Computed values

| Crystal | Symmetry | System | Functional | Remark | Result |
|---|---|---|---|---|---|
| Heusler Co2MnGa | Fm-3m | (110) surface, 8.0 Å film | vdW-DF-cx | - | magnetic moment 1.07 μB/atom |
| Mn3Al4 | No. 139 | copper substitutional on manganese (CuMn) (8-fold site), 1 out of 15 | r²SCAN | doubtful: the cells may be in different spin or electronic states, so their differences needn't come from the stated change | density of states within about 0.4 eV of the Fermi level 0.507 states/eV per atom; spin polarisation near the Fermi level -37.56 %; net spin moment of the cell 42.58 μB |
| Cu3Ge | No. 139 | (100) facet, 14.7 Å thick film | r2SCAN+SOC | doubtful | density of states within about 0.2 eV of the Fermi level 0.356 states/eV per atom |
| NiAlPb | No. 216 | - | vdW-DF3-opt2 | - | density of states within about 0.4 eV of the Fermi level 0.371 states/eV per atom |
| Al6Ge5 | No. 167 | tin substitutional on aluminum (SnAl), 1 out of 24 | LDA | - | calculated widest gap near the Fermi level 0.226 eV; calculated gap between filled and empty levels 0.000 eV |
| La4CoBi2 | No. 139 | (100) facet, 7.4 Å thick film | PBEsol | - | density of states within about 0.2 eV of the Fermi level 1.088 states/eV per atom |
| SrCu2Se2 | No. 164 | (11-20) facet, 4.1 Å thick film | rev-vdW-DF2 | doubtful: it includes the strain energy of another functional's geometry | surface energy 0.48 J/m2 |
| TiVMoCo | No. 216 | (110) facet, 6.3 Å thick film | PBEsol | - | calculated band gap 0.00 eV |
| Au6Ag5Cu | Immm | (001) surface, 6.1 Å film | PBEsol | - | work function 4.80 eV |
| Ti2Pt2GaSb | No. 122 | (110) facet, 10.7 Å thick film | rev-vdW-DF2 | doubtful: it includes the strain energy of another functional's geometry | surface energy 1.85 J/m2 |
| CsScMnBr6 | P312 | (11-20) surface, 3.4 Å film | r2SCAN+rVV10 | - | magnetic moment 0.56 μB/atom |
| SrPt2Ge | No. 194 | (10-10) facet, 11.3 Å thick film | r2SCAN+SOC | - | density of states within about 0.2 eV of the Fermi level 0.434 states/eV per atom |
| LiTi3O6 | R3 | neutral Ti vacancy (site 3 of 3), 40-atom cell | r2SCAN+rVV10 | - | net spin moment of the cell 0.000 μB; largest spin moment on one atom 0.000 μB |
| Na2YbCdSb2 | No. 26 | silver substitutional on cadmium (AgCd), 1 out of 4 | HSE06 | 4f levels left out | calculated widest gap near the Fermi level 0.845 eV; calculated gap between filled and empty levels 0.000 eV |
| CsCaSbCl6 | P312 | (11-20) surface, 3.5 Å film | HSE06 | - | mean distance to the nearest neighbour 2.614 Å; distance between the film's outermost nuclei 3.340 Å; shortest distance between two atoms 2.463 Å |
| LiNi2IO6 | R3 | neutral Li vacancy, 40-atom cell | PBEsol | - | net spin moment of the cell 1 μB; largest spin moment on one atom 1.318 μB |
| Sr2CaAg3 | No. 164 | - | LDA | - | calculated band gap 0.00 eV |
| Al2MnWO8 | Cmmm | Mg substituting for Al, 1 in 4 | HSE06 | doubtful: it includes the strain energy of another functional's geometry | substitution energy 3.46 eV |
| Co3CuAl4 | No. 123 | (110) facet, 8.0 Å thick film | LDA | - | calculated band gap 0.00 eV |
| Mg3Pb4S3Se4 | Cm | Sb substituting for Se (site 4 of 4), 1 in 12 | r²SCAN | - | lattice constant a 7.026 Å; lattice constant b 4.056 Å; lattice constant c 24.16 Å; mean distance from the doped site to its 6 nearest neighbours 2.992 Å; change in volume per atom 0.768 % |
| ScGeTe4 | No. 36 | - | SOGGA | - | density of states within about 0.4 eV of the Fermi level 0.424 states/eV per atom |
| Na3Sr3La3OF17 | No. 1 | - | r²SCAN | - | calculated widest gap near the Fermi level 3.916 eV; calculated gap between filled and empty levels 2.052 eV |
| W2SeTe3 | - | arsenic substitutional on tellurium (AsTe) (site 1 of 3) in a sheet, 1 out of 18 | LDA | doubtful | work function 4.80 eV |
| tetragonal SrSi2 | - | - | optB88-vdW | - | density of states within about 0.4 eV of the Fermi level 0.304 states/eV per atom |
| CaTl3 | No. 221 | - | PBEsol | - | formation energy -0.28 eV/atom |
| Ir6InAl | P4/mmm | Pd substituting for Ir (next to 4 In and 8 Ir), 1 in 24 | r2SCAN+rVV10 | doubtful: it includes the strain energy of another functional's geometry | substitution energy -0.56 eV |
| BaMgY2O5 | No. 71 | (100) facet, 3.8 Å thick film | r²SCAN | - | surface energy 1.16 J/m2 |
| Sr4SeSI4 | No. 12 | - | r2SCAN+D3(BJ) | - | volume 38.0 Å³/atom |
| VNiGa | No. 187 | - | r²SCAN | - | density of states within about 0.4 eV of the Fermi level 0.938 states/eV per atom |
| Ag2HgGeSe2Te2 | No. 5 | gallium substitutional on mercury (GaHg), 1 out of 4 | SevenNet-0 (machine-learned potential) | - | substitution energy -0.63 eV |
| Nb5Mo4 | No. 164 | (0001) facet, 8.3 Å thick film | r²SCAN | - | density of states within about 0.2 eV of the Fermi level 0.797 states/eV per atom |
| Ba5Zn3Cd3 | No. 187 | - | r2SCAN+D4 | doubtful: it includes the strain energy of another functional's geometry | formation energy -0.23 eV/atom |